r2SCAN run on Ba3Sr2Ca [Cmmm], (100) surface, 13.3 Å film finished: average nearest-neighbour interatomic distance = 4.103 Å, film thickness (nucleus to nucleus) = 10.59 Å, minimum atomic pair distance r_min = 3.978 Å
PBEsol run on Zr3In, (0001) film, about 10 Å thick, with Pb for the outermost In finished: average nearest-neighbour interatomic distance = 3.043 Å, separation of the outermost nuclei along the surface normal = 8.369 Å, d_NN between a substituted site and the rest of the film = 3.145 Å
r2SCAN run on ZrAuZn2 [Fm-3m], (110) surface, 6.7 Å film finished: average nearest-neighbour interatomic distance = 2.713 Å, film thickness (nucleus to nucleus) = 5.071 Å, minimum atomic pair distance r_min = 2.650 Å
r2SCAN run on VCoSi [P6_3mc], (11-20) surface, 5.8 Å film finished: average nearest-neighbour interatomic distance = 2.279 Å, film thickness (nucleus to nucleus) = 4.075 Å, minimum atomic pair distance r_min = 2.255 Å
PBEsol run on HoTiGe [P4/nmm], (100) surface, 4.0 Å film finished: average nearest-neighbour interatomic distance = 2.696 Å, film thickness (nucleus to nucleus) = 2.243 Å, minimum atomic pair distance r_min = 2.613 Å
r2SCAN run on Zr2IrZn [P2_1/m], (100) surface, 10.1 Å film finished: average nearest-neighbour interatomic distance = 2.733 Å, film thickness (nucleus to nucleus) = 9.095 Å, minimum atomic pair distance r_min = 2.690 Å
r2SCAN run on CaMgAl [P-62m], (10-10) surface, 20.3 Å film finished: average nearest-neighbour interatomic distance = 3.008 Å, film thickness (nucleus to nucleus) = 19.09 Å, minimum atomic pair distance r_min = 2.867 Å
r2SCAN run on Mg5Zn4Al4 [I4/m], (101) surface, 3.8 Å film finished: average nearest-neighbour interatomic distance = 2.623 Å, film thickness (nucleus to nucleus) = 2.761 Å, minimum atomic pair distance r_min = 2.507 Å
PBEsol run on Mn5Ni [P-62m], (10-10) surface, 14.8 Å film (remark: doubtful) finished: average nearest-neighbour interatomic distance = 2.393 Å, film thickness (nucleus to nucleus) = 13.88 Å, minimum atomic pair distance r_min = 2.365 Å
PBEsol run on Ba2CdB2O6, (100) thin film, about 8 Å thick, with Pb for the outermost Ba finished: average nearest-neighbour interatomic distance = 1.699 Å, separation of the outermost nuclei along the surface normal = 7.923 Å, d_NN between a substituted site and the rest of the film = 2.554 Å
r2SCAN run on Co [R-3m], (0001) surface, 6.7 Å film finished: average nearest-neighbour interatomic distance = 2.303 Å, film thickness (nucleus to nucleus) = 5.553 Å, minimum atomic pair distance r_min = 2.251 Å
HSE06+D3 run on WMoS3Te [Pm], two-dimensional crystal, 2 layers finished: average nearest-neighbour interatomic distance = 2.434 Å, separation of the outermost nuclei along the surface normal = 10.19 Å, average interlayer spacing = 6.952 Å
r2SCAN run on BaCa2Sn [Cmcm], (110) surface, 9.5 Å film finished: average nearest-neighbour interatomic distance = 3.277 Å, film thickness (nucleus to nucleus) = 8.525 Å, minimum atomic pair distance r_min = 3.116 Å
r2SCAN run on MgZr3Pt2PdAl2 [Amm2], (110) surface, 3.5 Å film finished: average nearest-neighbour interatomic distance = 2.557 Å, film thickness (nucleus to nucleus) = 2.973 Å, minimum atomic pair distance r_min = 2.482 Å
r2SCAN run on YCu3Ga2 [P63/mmc], (10-10) surface, 10.6 Å film finished: average nearest-neighbour interatomic distance = 2.502 Å, film thickness (nucleus to nucleus) = 9.452 Å, minimum atomic pair distance r_min = 2.317 Å
PBEsol run on Pt2PdSn6 [P-3m1], (10-10) surface, 11.8 Å film finished: average nearest-neighbour interatomic distance = 2.719 Å, film thickness (nucleus to nucleus) = 10.47 Å, minimum atomic pair distance r_min = 2.607 Å